DFT results

* Ag2CdP2S6 in C2/c: rVV10 G$_{VRH}$ 13.95 GPa, aggregate Young's modulus Y (VRH) 37.38 GPa, VRH Poisson's ratio 0.340
* SnPb$_4$S$_5$(110) surface in C2/m, slab thickness = 7.8 Å: HSE06 calculated lowest direct band-gap energy E$_{dir}$ 1.944 eV
* Ni$_2$SrGe$_2$(101) surface in I4/mmm, slab thickness = 11.5 Å: HISS calculated band gap 0.00 eV; vs experiment: bulk Ni2SrGe2 (ThCr2Si2 type, I4/mmm): band gap = 0 eV (a metal, no gap)
* KV5S8 in C2/m: optB88-vdW density of states within about 0.4 eV of the Fermi energy 0.759 states/eV per atom, spin polarization near the Fermi level 54.89 %, max. atomic spin moment m$_s$ 1.837 Bohr magnetons
* BeRbF$_3$(001) surface in P2$_1$2$_1$2$_1$, slab thickness = 6.3 Å: HSEsol electron affinity χ 0.56 eV
* SnMgNa$_2$Se$_4$(100) surface in I-4, slab thickness = 17.2 Å: PBEsol avg. NN distance r$_{NN}$ 2.627 Å, film thickness measured between the outermost atomic centers 16.69 Å, shortest interatomic distance 2.458 Å
* Ag$_6$Au$_7$ in R-3m, lead at the silver position (16-fold site), 1 of 24 replaced: r²SCAN+rVV10 energy of substitution -0.01 eV
* Sc5RhPd4 in P4/mmm, (101) surface, 12.8 Å film: HISS (remark: doubtful: the k-mesh, or the interpolation on it, may be too coarse) density of states within about 0.2 eV of the Fermi energy 0.385 states/eV per atom
* SrCuGaSi2 in I-4m2: PBEsol cell volume per atom 18.0 Å^3/atom
* CuSc$_2$Mg$_2$ in I4/mmm: SCAN+rVV10 (remark: doubtful: the average over energy may be far from the value at the Fermi level itself, and can even change the other way) density of states within about 0.4 eV of the Fermi energy 0.766 states/eV per atom
* L21 InAu$_2$Dy(110) surface, slab thickness = 4.9 Å: PBEsol total magnetic moment per atom 1.14 Bohr magnetons per atom
* AlIn$_3$As$_4$(11-20) surface in P3m1, slab thickness = 6.3 Å: HSE06 surface energy σ 0.54 J/m2